MgSb2S4 (space group C2/m, No. 12), (001) surface
functional: r2SCAN+rVV10
surface energy: 0.16 J/m2

Tl8In6Se11 (space group Cm), (110) surface
functional: r2SCAN+rVV10
surface energy: 0.41 J/m2

Mn2NiCu (space group I4/mmm), (112) surface
functional: r2SCAN
surface energy: 1.80 J/m2

S (space group Pnnm), (013) surface
functional: r2SCAN+rVV10
surface energy: 0.15 J/m2

FeMnB (space group C2/m, No. 12), (100) surface
functional: r2SCAN
surface energy: 2.31 J/m2

Cs4VS4 (space group P42/nmc), (210) surface
functional: r2SCAN+rVV10
surface energy: 0.25 J/m2

PbF3 (space group Fm-3m), (111) surface
functional: r2SCAN+rVV10
surface energy: 0.43 J/m2

C10H8 (space group P21/c), (110) surface
functional: r2SCAN+rVV10
surface energy: 0.12 J/m2